Computed values

PtPd₂Ge₄ (R-3m, rhombohedral) by SevenNet-l3i5 (machine-learned potential) => mean atomic volume 17.9 Å3/atom
Ga₃Al₂B₁₀P₁₅ (P1, triclinic), close pair by DFT-LDA (remark: doubtful: it includes the strain energy of another functional's geometry) => pairwise interaction energy ΔE_int (positive = repulsive) 0.169 eV
Hf₃Rh₂In₃ (P-62m, hexagonal) by r2SCAN meta-GGA => lattice constant a 7.438 Å, lattice parameter c 3.267 Å
Ru₂Co₂CuAl₅(110) surface (P4/mmm, tetragonal), 4.2 Å film by HSE06 hybrid DFT (remark: doubtful) => E_vac − E_F 4.63 eV